{"formula": "CoSn₈ (101̄0)", "sg": "P6̄2m", "case": "slab thickness = 13.9 Å", "xc": "PBEsol", "WF [eV]": 4.29}